Calculations on thermal ALD of Ru on Ru(10-15) using Ru(acac)2(CO)2 and HCOOH (doses: 10 Pa for 2 s then 100 Pa for 10 s, with 5 s purges, acac: acetylacetonate) with a mean-field microkinetic model on optB88-vdW//rev-vdW-DF2 (worse than guessing on published processes) (remark: this model missed its lab check; every site acts as a step edge in the model; the precursor already loosens a ligand as it lands; the model has no sink for the precursor's carbon, so any that stays limits growth; no growth of Ru; that may be false, as this functional puts deposition too far uphill) yield a net number of Ru atoms deposited per unit area per cycle at 200 °C of 0.010 atoms/nm².